rVV10 run on triclinic Ta2NbMo2S10 (tantalum niobium molybdenum sulfide) (P1), Sb-for-S substitution (Sb(S)) (site 5 of 10), 1 of 20 replaced finished: ΔE_sub = 2.43 eV
PBEsol run on modified-fluorite ruthenium oxide, Se-for-Ru substitution (Se(Ru)), 1 of 8 replaced finished: ΔE_sub = 2.55 eV
PBEsol run on TiAl3-type TaPd3, Cd-for-Ta substitution (Cd(Ta)), 1 of 9 replaced finished: ΔE_sub = 0.87 eV
BEEF-vdW run on monoclinic TiTa2C2 (titanium tantalum carbide) (C2/c), O-for-C substitution (O(C)), 1 of 12 replaced (remark: doubtful: it includes the strain energy of another functional's geometry) finished: ΔE_sub = -2.19 eV
HSE06 run on monoclinic WMoS2Te2 (Pm), Sb-for-Te substitution (Sb(Te)) (site 2 of 4), 1 of 8 replaced (remark: doubtful: it includes the strain energy of another functional's geometry) finished: ΔE_sub = 1.32 eV
PBEsol run on hexagonal SrAl2P2 (strontium aluminum phosphide) (P63/mmc), Ga-for-Al substitution (Ga(Al)), 1 of 12 replaced finished: ΔE_sub = 0.09 eV
LDA run on SrCO3 (Imm2), B substituting for C, 1 in 8 (remark: doubtful: it includes the strain energy of another functional's geometry) finished: ΔE_sub = -0.56 eV
PBEsol run on monoclinic LaIrO4 (lanthanum iridium oxide) (P21/c), Co-for-Ir substitution (Co(Ir)), 1 of 4 replaced (remark: doubtful: the cell isn't fully relaxed) finished: ΔE_sub = 0.01 eV